Simulation summary

GaAs, boron-gallium pair (B_Ga–Ga_As); DFT-r2SCAN (remark: B_Ga–Ga_As can rearrange into a lower defect; at or just beyond a band edge in HSE06); transition level above valence band (+2/+1) -0.24 eV
Sc₂CrFe₃ (P6₃/mmc, No. 194), neutral chromium vacancy, Cr-rich; DFT-r2SCAN; formation energy 1.7 eV